- CuS$_2$ (C2/m, monoclinic), Li at an interstitial site: r²SCAN+rVV10 Li–host binding energy for a single guest atom 1.47 eV, single-Li insertion potential 1.47 V, ΔV$_{rel}$(Li_i) 24.6 Å3, change in total magnetic moment of the cell on adding one Li atom 0.00 μ_B
- Be$_3$Ga$_2$B$_2$S$_9$ (P1, triclinic), Li at an interstitial site: r²SCAN Li–host binding energy for a single guest atom 0.56 eV, single-Li insertion potential 0.56 V, ΔV$_{rel}$(Li_i) 15.0 Å3, change in total magnetic moment of the cell on adding one Li atom 1 μ_B